PET-MAD-S 1.6 (machine-learned potential) gives Ca2LaIr (Pnma) a wavenumber of the lowest-lying optical phonon at the Brillouin zone centre (negative if imaginary) of 35.48 cm-1.

PET-OMat-S (machine-learned potential) predicts that Zr2InAl (I-4m2) has a wavenumber of the lowest-lying optical phonon at the Brillouin zone centre (negative if imaginary) of 107.8 cm-1.

vdW-DF-C09 predicts that Ca4PtAu (P4/mmm) has a wavenumber of the lowest-lying optical phonon at the Brillouin zone centre (negative if imaginary) of 57.09 cm-1.

PBEsol predicts that Nb3V (Fm-3m) has a wavenumber of the lowest-lying optical phonon at the Brillouin zone centre (negative if imaginary) of 177.2 cm-1.

PBEsol predicts that trinickel boride (I-4) has a wavenumber of the lowest-lying optical phonon at the Brillouin zone centre (negative if imaginary) of 57.98 cm-1.

PBEsol predicts that Ta5RhPt4 (P4/mmm) has a wavenumber of the lowest-lying optical phonon at the Brillouin zone centre (negative if imaginary) of 45.85 cm-1.

optB88-vdW gives strontium hexafluorogermanate (R-3m) a wavenumber of the lowest-lying optical phonon at the Brillouin zone centre (negative if imaginary) of -62.96 cm-1.

PBEsol predicts that La2Rh2Au (P4/mbm) has a wavenumber of the lowest-lying optical phonon at the Brillouin zone centre (negative if imaginary) of -57.07 cm-1.